DFT results

DD-PBE0 on HSE06 geometries predicts that hafnium on the aluminum site next to a missing aluminum atom in corundum (Al₂O₃) (charge +2, spin 2, about C1 symmetry, nucleus: O with 3 Al at 1.90 to 2.05 Å, 2.84 Å from the atom with the most spin) (remark: the ground state is unsure) has a ¹⁷O isotropic hyperfine coupling constant of -15.2 MHz, a uniaxial hyperfine constant b of the oxygen-17 nucleus (A∥ = a + 2b) of -31.9 MHz, a ¹⁷O nuclear quadrupole coupling e²Qq/h of -13.7 MHz and an atomic spin population (Voronoi partitioning) of 0.847 electrons.
r2SCAN on HSE06 geometries gives Nb on Hf's site next to interstitial O in monoclinic HfO2 [P21/c] (charge -2, spin 1/2, about C1 symmetry, nucleus: O with 2 Hf at 2.07 to 2.16 Å, 1 Nb at 2.08 Å and 2 O at 2.31 to 2.37 Å, part of the defect, 2.08 Å from the atom with the most spin) (remark: in a test radical the isotropic part was over 25% off the all-electron value) a ¹⁷O isotropic hyperfine coupling constant of -4.11 MHz and a uniaxial hyperfine constant b of the oxygen-17 nucleus (A∥ = a + 2b) of -4.97 MHz.
HSE06 gives chlorine on the oxygen site in bixbyite Y₂O₃ (charge 0, spin 1/2, about C1 symmetry, nucleus: O with 4 Y at 2.23 to 2.29 Å, 3.87 Å from the atom with the most spin) a ¹⁷O isotropic hyperfine coupling constant of -13.5 MHz, a uniaxial hyperfine constant b of the oxygen-17 nucleus (A∥ = a + 2b) of -2.58 MHz, a ¹⁷O nuclear quadrupole coupling e²Qq/h of -0.58 MHz, a η_EFG of 0.41, an atomic spin population (Voronoi partitioning) of 0.050 electrons and a spin-up minus spin-down s occupation in the atom's PAW sphere of 0.002 electrons.
DD-PBE0 on HSE06 geometries predicts that chromium on the titanium site in antiferrodistortive SrTiO₃ (charge +1, spin 1/2, about C1 symmetry, nucleus: O with 1 Ti at 1.83 Å, 1 Cr at 2.11 Å and 3 Sr at 2.67 to 2.78 Å, 2.11 Å from the atom with the most spin) (remark: some of the distortion may be the host's own) has a ¹⁷O isotropic hyperfine coupling constant of -1.36 MHz, a uniaxial hyperfine constant b of the oxygen-17 nucleus (A∥ = a + 2b) of -1.74 MHz, a ¹⁷O nuclear quadrupole coupling e²Qq/h of -1.82 MHz and an atomic spin population (Voronoi partitioning) of 0.009 electrons.
r2SCAN on HSE06 geometries gives osmium on the titanium site in rutile (TiO₂) (charge 0, spin 1, about D2h symmetry, nucleus: O with 2 Ti at 1.90 to 1.97 Å and 1 Os at 2.01 Å, 2.01 Å from the atom with the most spin, mean of 4 alike) (remark: in a test radical the isotropic part was over 25% off the all-electron value) a ¹⁷O isotropic hyperfine coupling constant of -3.93 MHz and a uniaxial hyperfine constant b of the oxygen-17 nucleus (A∥ = a + 2b) of -4.17 MHz.
DD-PBE0 on HSE06 geometries predicts that zinc on the hafnium site in HfSiO₄ [I4₁/amd, tetragonal] (charge -1, spin 1/2, about Cs symmetry, nucleus: O with 1 Si at 1.67 Å and 1 Hf at 2.16 Å, with the most spin) (remark: this charge is never the stable one) has a ¹⁷O isotropic hyperfine coupling constant of -50.8 MHz, a uniaxial hyperfine constant b of the oxygen-17 nucleus (A∥ = a + 2b) of -118 MHz, a ¹⁷O nuclear quadrupole coupling e²Qq/h of -13.2 MHz and an atomic spin population (Voronoi partitioning) of 0.758 electrons.
PBEsol on HSE06 geometries gives arsenic on the silicon site next to zirconium on the silicon site in α-quartz SiO₂ [P3₂21, trigonal] (charge 0, spin 1/2, about C1 symmetry, nucleus: O with 1 As at 1.72 Å and 1 Zr at 1.98 Å, 1.72 Å from the atom with the most spin) (remark: this charge is never the stable one) a ¹⁷O isotropic hyperfine coupling constant of -8.07 MHz, a uniaxial hyperfine constant b of the oxygen-17 nucleus (A∥ = a + 2b) of -5.89 MHz, a ¹⁷O nuclear quadrupole coupling e²Qq/h of -5.92 MHz and an atomic spin population (Voronoi partitioning) of 0.033 electrons.
PBEsol on HSE06 geometries predicts that antimony on the gallium site in monoclinic Ga₂O₃ (charge +1, spin 1/2, on the Ga site with 6 O at a mean 2.00 Å, about Cs symmetry, nucleus: O with 3 Ga at 1.89 to 2.12 Å and 1 Sb at 2.17 Å, 2.17 Å from the atom with the most spin, mean of 2 alike) (remark: this charge is never the stable one) has a ¹⁷O isotropic hyperfine coupling constant of -83.6 MHz, a uniaxial hyperfine constant b of the oxygen-17 nucleus (A∥ = a + 2b) of -11.4 MHz, a ¹⁷O nuclear quadrupole coupling e²Qq/h of -2.11 MHz and an atomic spin population (Voronoi partitioning) of 0.079 electrons.